Relaxed structures from a DFT study of the gas-phase protolysis RuCl4 + HN(CH3)2 → Ru(N(CH3)2)Cl3 + HCl

They can include metastable forms and fragments. Learned potentials proposed many of the starting structures.

The reactants' complex (2 C, 4 Cl, 7 H, 1 N and 1 Ru atoms, singlet), relaxed in ωB97X-D3(BJ):
15
pbc="F F F"
Ru -0.034 1.773 -0.107
Cl -0.231 3.996 0.059
Cl -1.005 1.637 -2.07
Cl 2.128 1.794 -0.477
Cl -0.989 1.339 1.834
C -1.123 -1.133 -0.356
H -1.641 -1.034 0.606
H -1.747 -0.704 -1.147
H -0.947 -2.201 -0.563
N 0.161 -0.405 -0.281
H 0.619 -0.482 -1.186
C 1.041 -1.03 0.729
H 1.18 -2.1 0.506
H 0.573 -0.926 1.716
H 2.014 -0.527 0.736
